Simulation summary

formula; system; functional; remark; result
the reaction N2* → 2 N* on Si-terminated PtSi(011) (axes b < a < c); -; rev-vdW-DF2; "not checked against measurements; the surface itself rearranges"; ΔEr (each adsorbed species calculated separately) 1.52 eV
gaseous Ta(SH); name: (sulfanyl)tantalum; CCSD(T)//ωB97X-D3(BJ); "not checked against measurements; a ground state's spin is unsure"; "vertical ionisation energy (VIE) 7.24 eV; adiabatic ionization energy 7.22 eV; vertical first electron affinity 0.98 eV; adiabatic electron affinity (AEA) 1.07 eV"
vacancy-compensated Sc-doped Pca2₁ Hf0.5Zr0.5O2, Sc on 6.25% of cation sites and vacancies on 1.56% of O sites; single-domain (111) epitaxial film at -2% in-plane biaxial strain, single Hf15Zr15Sc2O63 SQS, 1 ∥ long axis, 3 ∥ polarization defined relative to the fluorite phase; DFT (r2SCAN); not checked against measurements; "C44 87 GPa; C55 90 GPa; C66 126 GPa"
Nb(NMe2)5 adsorbed on α-cristobalite SiO2(101) with 4.9 single silanols per nm²; coverage 0.61 per nm², intact; r2SCAN+rVV10; -; "Q_Bader(adsorbate), net 0.09 e; adsorption-induced vacuum level shift -0.44 eV"
gaseous RuO4; name: ruthenium tetroxide; ωB97M-V//ωB97X-D3(BJ); spin-contaminated; "O 2p character of the orbital vacated on vertical ionization 99 %; RMS radius of the vertically ionized orbital 1.6 Å"
wet-etch reaction in which aqueous OH⁻ breaks the Ge-Ge bond of germanium modeled as a Ge(GeH3)2(OH)-GeH3 cluster; associative pathway, 3 additional explicit waters, etchant concentration 1 mol/L; PBE0-D3(BJ)/SMD//B3LYP-D4; "this method missed its lab check; ωB97M-V's barriers for Ge and SiGe are far above those from measured etch rates"; "Gibbs energy of activation at 25 °C taken as the largest increase from the reactants or any preceding minimum 83.1 kJ/mol; log10 of the per-bond transition state theory rate in s⁻¹ at 25 °C in 1 M etchant -1.8"
Al-terminated Al3Ti(110) slab with In substituted at one Al site 4.0 Å below the surface; -; BEEF-vdW on rescaled rev-vdW-DF2 geometries; "the same calculation in rev-vdW-DF2 missed its lab check on pure metals; not fully relaxed"; ΔE_sub (In from InH3(g) − 3/2 H2(g), Al to Al(s)) -0.96 eV
Ru(0001) with a quarter monolayer of atomic oxygen adsorbed at hcp hollows in a (2×2) arrangement; "C atom (bonded to 2 H and 2 C; 1.5 Å above the adsorbate-free surface's top heavy atom) of intact adsorbed butanal, adsorbed at a surface density of 0.99 × 10¹⁴ per cm²"; r2SCAN ΔSCF on r2SCAN+rVV10 geometries; not checked against measurements; "core-level C 1s binding-energy shift (relative to C bonded to 2 H and 2 C in gaseous butanal, 1.52 and 1.52 Å from its heavy neighbours, after adding the adsorbate-free surface's work function) -1.41 eV; initial-state part of the C 1s shift (relative to C bonded to 2 H and 2 C in gaseous butanal, 1.52 and 1.52 Å from its heavy neighbours, after adding the adsorbate-free surface's work function) 1.35 eV; final-state (screening) part of the C 1s shift (relative to C bonded to 2 H and 2 C in gaseous butanal, 1.52 and 1.52 Å from its heavy neighbours, after adding the adsorbate-free surface's work function) -2.76 eV"